First-principles data

## AuRb4Sb in #15
r²SCAN results
main component Vzz of the EFG tensor at Au: -20.1 ×10²¹ V/m²
asymmetry parameter of the electric field gradient at Au: 0.07
abs(CQ) for Au: 266 MHz
highest nuclear quadrupole resonance frequency of gold: 133 MHz

## Cl6HgOs in #15
r²SCAN+rVV10 results
main component Vzz of the EFG tensor at Hg: -27.1 ×10²¹ V/m²
asymmetry parameter of the electric field gradient at Hg: 0.92
abs(CQ) for Hg: 254 MHz
highest nuclear quadrupole resonance frequency of mercury: 144 MHz
main component Vzz of the EFG tensor at Os: 17.2 ×10²¹ V/m²
asymmetry parameter of the electric field gradient at Os: 0.33

## LaIr2B2 in Fddd
r²SCAN results
main component Vzz of the EFG tensor at Ir: 23.4 ×10²¹ V/m²
asymmetry parameter of the electric field gradient at Ir: 0.56

## Pd2PtRu in #99
r²SCAN results
main component Vzz of the EFG tensor at Pt: -0.98 ×10²¹ V/m²
asymmetry parameter of the electric field gradient at Pt: 0.00

## AuGaSn2 in #160
r²SCAN results
main component Vzz of the EFG tensor at Au: 1.29 ×10²¹ V/m²
asymmetry parameter of the electric field gradient at Au: 0.00
abs(CQ) for Au: 17.0 MHz
highest nuclear quadrupole resonance frequency of gold: 8.51 MHz

## La4PtRh in #15
r²SCAN results
main component Vzz of the EFG tensor at Pt: 22.7 ×10²¹ V/m²
asymmetry parameter of the electric field gradient at Pt: 0.78

## K2O12Os3Ru in #5
r²SCAN results
main component Vzz of the EFG tensor at Ru: -0.92 ×10²¹ V/m²

## As3AuTe4 in #139
r²SCAN+rVV10 results
main component Vzz of the EFG tensor at Au: 0.86 ×10²¹ V/m²
asymmetry parameter of the electric field gradient at Au: 0.00
abs(CQ) for Au: 11.3 MHz
highest nuclear quadrupole resonance frequency of gold: 5.67 MHz

## LaPtSr in #123
r²SCAN results
main component Vzz of the EFG tensor at Pt: -23.1 ×10²¹ V/m²
asymmetry parameter of the electric field gradient at Pt: 0.00

## Au2CaMgZn2 in #164
r²SCAN results
main component Vzz of the EFG tensor at Au: 22.2 ×10²¹ V/m²
asymmetry parameter of the electric field gradient at Au: 0.00
abs(CQ) for Au: 293 MHz
highest nuclear quadrupole resonance frequency of gold: 147 MHz

## AuLa2N in #62
r²SCAN+rVV10 results
main component Vzz of the EFG tensor at Au: -11.4 ×10²¹ V/m²
asymmetry parameter of the electric field gradient at Au: 0.81
abs(CQ) for Au: 151 MHz
highest nuclear quadrupole resonance frequency of gold: 83.3 MHz

## Au2La6NP in #14
r²SCAN+rVV10 results
main component Vzz of the EFG tensor at Au: 14.6 ×10²¹ V/m²
asymmetry parameter of the electric field gradient at Au: 0.93
abs(CQ) for Au: 193 MHz
highest nuclear quadrupole resonance frequency of gold: 110 MHz

## Hf6MoPt in #139
r²SCAN results
main component Vzz of the EFG tensor at Pt: 11.2 ×10²¹ V/m²
asymmetry parameter of the electric field gradient at Pt: 0.00

## BaAu2O2 in I41/amd
r²SCAN results
main component Vzz of the EFG tensor at Au: -39.1 ×10²¹ V/m²
asymmetry parameter of the electric field gradient at Au: 0.84

## IrPt7 in #225
r²SCAN results
main component Vzz of the EFG tensor at Ir: 0.00 ×10²¹ V/m²

## Ta2Pd4Pt in C2/m
r²SCAN results
main component Vzz of the EFG tensor at Ta: 2.03 ×10²¹ V/m²
main component Vzz of the EFG tensor at Pt: -22.7 ×10²¹ V/m²
asymmetry parameter of the electric field gradient at Pt: 0.07

## Au3C2O8 in #14
r²SCAN results
main component Vzz of the EFG tensor at C: 2.86 ×10²¹ V/m²

## Rb2CuHgBr5 in Cmc21
r²SCAN+rVV10 results
main component Vzz of the EFG tensor at Hg: -16.0 ×10²¹ V/m²
asymmetry parameter of the electric field gradient at Hg: 0.40

## KAuF4 in I4/mcm
r²SCAN results
main component Vzz of the EFG tensor at Au: -18.3 ×10²¹ V/m²
asymmetry parameter of the electric field gradient at Au: 0.09

## Zr2PtAuAl2 in P-6m2
r²SCAN results
main component Vzz of the EFG tensor at Pt: 21.9 ×10²¹ V/m²
asymmetry parameter of the electric field gradient at Pt: 0.00

## IrZn in #12
r²SCAN results
main component Vzz of the EFG tensor at Ir: 5.57 ×10²¹ V/m²
asymmetry parameter of the electric field gradient at Ir: 0.44
abs(CQ) for Ir: 110 MHz
highest nuclear quadrupole resonance frequency of iridium: 56.7 MHz

## IrNbPtTa in #47
r²SCAN results
main component Vzz of the EFG tensor at Pt: -5.97 ×10²¹ V/m²
asymmetry parameter of the electric field gradient at Pt: 0.11

## AuPd in #12
r²SCAN results
main component Vzz of the EFG tensor at Au: -0.92 ×10²¹ V/m²
asymmetry parameter of the electric field gradient at Au: 0.82

## Au2LaSr2 in #127
r²SCAN results
main component Vzz of the EFG tensor at Au: -6.95 ×10²¹ V/m²
asymmetry parameter of the electric field gradient at Au: 0.73
abs(CQ) for Au: 91.9 MHz
highest nuclear quadrupole resonance frequency of gold: 49.9 MHz